| Formula | Symmetry | Case | Theory | Remark | Result |
|---|---|---|---|---|---|
| ZrTi2Nb6 | C2/m, #12 | (010) surface, 6.9 Å thick film | AM05 | - | average DOS within approximately ±0.2 eV of the Fermi level 1.423 states/eV per atom |
| Au8Sn | I4/mmm | - | DFT (PBEsol) | doubtful | average DOS within approximately ±0.2 eV of the Fermi level 0.317 states/eV per atom |
| Co2PdNi | I-4m2, #119 | - | HSE06 hybrid DFT | doubtful: the cells may be in different spin or electronic states, so their differences needn't come from the stated change | average DOS within approximately ±0.2 eV of the Fermi level 0.367 states/eV per atom; spin polarization P close to the Fermi level -51.13 %; maximum local spin moment 2.208 μB |
| TiCo2NiSi2 | Pmn2_1, #31 | (100) surface, 5.4 Å thick film | DFT-LDA | - | average DOS within approximately ±0.2 eV of the Fermi level 0.789 states/eV per atom |
| Pd4Au3Sn2 | C2/m | (100) surface, 8.4 Å film | DFT (PBEsol) | - | average DOS within approximately ±0.2 eV of the Fermi level 0.442 states/eV per atom |
| Y2NiGe6 | Amm2, #38 | (010) surface, 7.9 Å thick film | DFT (PBEsol) | doubtful | average DOS within approximately ±0.2 eV of the Fermi level 0.405 states/eV per atom |
| CaLaAuZn | F-43m, #216 | (110) surface, 7.7 Å thick film | HISS+SOC | - | average DOS within approximately ±0.2 eV of the Fermi level 0.708 states/eV per atom |
| V5Mo4Rh | P4/mmm, #123 | (101) surface, 5.9 Å thick film | r2SCAN meta-GGA | - | average DOS within approximately ±0.2 eV of the Fermi level 0.898 states/eV per atom |
| Ta8Nb | I4/mmm | - | r2SCAN+SOC | - | average DOS within approximately ±0.2 eV of the Fermi level 1.350 states/eV per atom |
| Zr3TaS8 | R-3m | sheet, 3 layers | BEEF-vdW | - | average DOS within approximately ±0.2 eV of the Fermi level 0.360 states/eV per atom |
| Au3Ag8 | - | (100) film, about 9 Å thick ({510} on the underlying cubic axes), with Zn for the outermost Ag | HSE06 hybrid DFT | - | average DOS within approximately ±0.2 eV of the Fermi level 0.229 states/eV per atom |
| SrY2Ni4Ga2 | C2/m, #12 | - | r2SCAN+rVV10 | - | average DOS within approximately ±0.2 eV of the Fermi level 0.566 states/eV per atom |
| Ta2NbCN2 | P3m1, #156 | - | r2SCAN+SOC | - | average DOS within approximately ±0.2 eV of the Fermi level 0.396 states/eV per atom |
| Nb2Fe | I4/mmm, #139 | - | r2SCAN+rVV10 | - | average DOS within approximately ±0.2 eV of the Fermi level 0.670 states/eV per atom; average v_F 4.170 10⁵ m/s; spin polarization P close to the Fermi level 28.45 %; maximum local spin moment 2.081 μB |
| Fe2Co | I4/mmm | - | r2SCAN+rVV10 | - | average DOS within approximately ±0.2 eV of the Fermi level 0.337 states/eV per atom; average v_F 6.161 10⁵ m/s; spin polarization P close to the Fermi level -23.17 %; maximum local spin moment 2.942 μB |
| IrPt2 | - | slab model of the (10-10) surface, thickness ≈ 12 Å, indexed as {211} in the underlying cubic cell | DFT-LDA | - | average DOS within approximately ±0.2 eV of the Fermi level 1.571 states/eV per atom |